Calculated properties

We ran DFT-PBE on CoAl (C2/m) (+2% biaxial strain in the (010) plane) and found that its longest Co–neighbour distance in the first coordination sphere is 3.089 Å and its out-of-plane strain normal to (010) is -1.482 %.
We ran DFT (LDA) on MgZn3Se2Te2 (Pm) and found that its electron effective mass is 0.09 mₑ.
We ran DFT-r2SCAN on SnSi₂Ge₃ (P3m1, No. 156) (remark: doubtful: the gap is so narrow that the bands may be crossed or inverted) and found that its computed VBM–CBM gap is 0.12 eV.
When Sn5S3Se2 (R-3m) is calculated with MACE-MPA-0 (machine-learned potential), the average volume per atom is 26.1 Å³ per atom.